Calculated properties

- Sm5O4(SeO3)2Cl3 (C2/m): r2SCAN shifted to the HSE06 gap n<sub>∞</sub> 1.89, optical dielectric constant 3.59, index of refraction at 589 nm 1.93, birefringence in the long-wavelength limit 0.102, 589 nm birefringence 0.109, Abbe no. 41
- OsGd<sub>2</sub>LiO<sub>6</sub> (#14): r²SCAN d<sub>NN</sub>(Os–O) 1.96 Å, d<sub>NN</sub>(Li–O) 2.05 Å, d<sub>NN</sub>(Gd–O) 2.28 Å
- antiperovskite AlTi<sub>3</sub>N: r²SCAN stiffness matrix element C<sub>11</sub> 189 GPa, stiffness matrix element C<sub>12</sub> 166 GPa, stiffness matrix element C<sub>44</sub> 54.8 GPa
- RbKH2Cl4 (I422): r²SCAN average partial charge on rubidium by Bader partitioning 0.87 e, average partial charge on potassium by Bader partitioning 0.88 e, average partial charge on hydrogen by Bader partitioning 0.42 e, average partial charge on chlorine by Bader partitioning -0.65 e
- Zn<sub>3</sub>CoY<sub>2</sub> (#8): r²SCAN (remark: metallic, and in good metals electrons carry most of the heat) Pugh ratio (K/G) 2.29, longitudinal wave velocity 4.24 km s⁻¹, transverse elastic wave velocity v<sub>t</sub> 2.23 km s⁻¹, Debye sound velocity v<sub>D</sub> 2.49 km s⁻¹, θ<sub>D</sub> 277 K, κ<sub>L</sub>,min 0.68 W/(m K)
- AuCuTi<sub>4</sub>N<sub>2</sub> (#187): r²SCAN small-sphere absorption in water over the 400–700 nm range 16 μm²/μm³, small-sphere absorption in water over the 700–1350 nm range 5.1 μm²/μm³
- La2NI3 (C2/m): HSE calculated energy gap 2.3 eV
- ZnAuF5 (P-1): r²SCAN energy spacing of the two uppermost valence bands 0.47 eV
- SnRhAs (#14): r²SCAN λ at the reflectance dip 660 nm, reflectance at the dip 44 %
- CrBaLiF<sub>6</sub> (#14): r2SCAN+U m<sub>h</sub>* at 4° from [101] 24 m_0
- VSb (#51): r2SCAN+rVV10 average volume per atom 20 A^3/atom
- InPd<sub>6</sub>Mg (#107): r²SCAN CIELAB lightness L* 83, CIELAB red-green coordinate a* -1, b* (CIELAB color) 3, chroma (C*<sub>ab</sub>) 3
- Zr<sub>2</sub>Se<sub>3</sub> (#15): r²SCAN stiffness matrix element C<sub>44</sub> 68.6 GPa, stiffness matrix element C<sub>55</sub> 62.7 GPa, stiffness matrix element C<sub>66</sub> 50.1 GPa, stiffness matrix element C<sub>15</sub> -21.4 GPa, stiffness matrix element C<sub>25</sub> 26.5 GPa, stiffness matrix element C<sub>35</sub> -0.1 GPa
- GaPd<sub>7</sub>As<sub>2</sub>Te<sub>2</sub> (#139): r²SCAN density of states at the Fermi energy including spin-orbit interaction 0.28 per eV per atom
- CsMnAcBr6 (P-31c): r2SCAN+U+rVV10 on-site magnetic moment m_Mn 4.58 Bohr magnetons
- MoSc<sub>2</sub>Ge<sub>2</sub> (#127): r²SCAN Mo quadrupolar coupling magnitude 5.47 MHz, highest Mo NQR frequency 1.64 MHz, electric field gradient (EFG) V<sub>zz</sub> at germanium nuclei 7.51 ×10²¹ V/m², EFG asymmetry parameter η at the Ge site 0.59, Ge quadrupolar coupling magnitude 35.6 MHz, highest Ge NQR frequency 5.76 MHz
- Cs3BaMn2F9 (P-3m1): r2SCAN+U d<sub>NN</sub>(Mn–F) 2.10 Å, d<sub>NN</sub>(Ba–F) 2.53 Å, d<sub>NN</sub>(Cs–F) 3.13 Å
- NaCm(CO<sub>3</sub>)<sub>2</sub> (#26): r²SCAN calculated E<sub>gap</sub> with SO coupling 3.63 eV
- HgLaCsS<sub>3</sub> (#63): r2SCAN+rVV10 5p-projected electron count per Cs site in the occupied bands 6.0, occupied Cs 5p band center relative to the valence band maximum -7.43 eV, 5d-projected electron count per La site in the occupied bands 1.8, 4f-projected electron count per La site in the occupied bands 0.2, occupied La 4f band center relative to the valence band maximum -0.72 eV, 5d-projected electron count per Hg site in the occupied bands 9.9
- ZrPuN<sub>2</sub>Te (#11): HSE calculated minimum direct band gap 0.34 eV
- Cu2MoBr6 (C2/m): r2SCAN+U+rVV10 total magnetic moment per atom 0.1 μB/atom
- Fe7Ga (I4/mmm): r²SCAN average volume per atom 12 A^3/atom
- Au<sub>4</sub>Sr<sub>2</sub>Ba<sub>5</sub> (#12): r²SCAN μ_0M_s 0.009 T, degree of spin polarisation at the Fermi energy 6 %
- RbScSe<sub>2</sub>O<sub>7</sub> (#166): r2SCAN shifted to the HSE06 gap n(E ⊥ c) at 589 nm 1.76, c-axis refractive index at 589 nm 1.67
- PbS (#186): r2SCAN+rVV10 stiffness matrix element C<sub>11</sub> 66.9 GPa, stiffness matrix element C<sub>12</sub> 34.1 GPa, stiffness matrix element C<sub>13</sub> 24.7 GPa, stiffness matrix element C<sub>33</sub> 49.4 GPa, stiffness matrix element C<sub>44</sub> 25.7 GPa
- VSnSrF<sub>6</sub> (#163): r2SCAN+U average atomic basin volume of strontium from Bader analysis 17.7 Å³, average atomic basin volume of tin from Bader analysis 20.6 Å³, average atomic basin volume of vanadium from Bader analysis 10.7 Å³, average atomic basin volume of fluorine from Bader analysis 15.8 Å³
- BaTbMn2O6 (Cmmm): r2SCAN+U average partial charge on barium by Bader partitioning 1.56 e, average partial charge on terbium by Bader partitioning 2.23 e, average partial charge on manganese by Bader partitioning 1.89 e, average partial charge on oxygen by Bader partitioning -1.26 e
- Zn<sub>2</sub>FeSc<sub>3</sub> (#123): r²SCAN ε<sub>1</sub> at 633 nm 2.5, ε<sub>2</sub> at 633 nm 11
- Ti2Rh2Sn (P4/mbm): r²SCAN DOS(E<sub>F</sub>) 0.23 per eV per atom
- TiMgSc<sub>2</sub>N (#123): r²SCAN electric field gradient (EFG) V<sub>zz</sub> at nitrogen nuclei -0.74 ×10²¹ V/m², EFG asymmetry parameter η at the N site 0.00, N quadrupolar coupling magnitude 0.368 MHz, highest N NQR frequency 0.276 MHz
- Ir<sub>4</sub>Mg<sub>2</sub>SrSi<sub>4</sub> (#121): r²SCAN average volume per atom 18 A^3/atom
- PdRb<sub>4</sub>O<sub>2</sub> (#166): r2SCAN+rVV10 average electron effective mass 0.98 m_0